Computed values

| Compound | Space group | System | Theory | Result |
|---|---|---|---|---|
| molybdenum disilicide (MoSi2) | P6_222, #180 | - | r2SCAN meta-GGA | energy above competing phases 25 meV/atom |
| Li4ZnGa2 | R-3m | - | r2SCAN, quasi-harmonic to first order | mean linear thermal expansion at 300 K by r2SCAN 30.7 10⁻⁶/K; mean Grüneisen parameter at 300 K by r2SCAN 1.49; thermal pressure coefficient at 300 K by r2SCAN 3.69 MPa/K |
| Mn3Co8Si5 | Pm-3m | (221) surface | r2SCAN meta-GGA | surface energy 2.58 J/m2 |
| scandium niobate (ScNbO4) | P2_1/c, #14 | - | HSE06 hybrid DFT | volume 11.8 Å³/atom |